Simulation summary

GeSi2Sn (space group Fmm2, no. 42), In-on-Si substitution, 1/16 substitution by DFT-HSE06 → computed largest eigenvalue gap in the neighborhood of the Fermi level 0.362 eV, computed energy gap between occupied and unoccupied states 0.000 eV
Sr2Cu4GaSn3 (space group P-4m2) by DFT-r2SCAN → a 4.466 Å, lattice parameter c 10.64 Å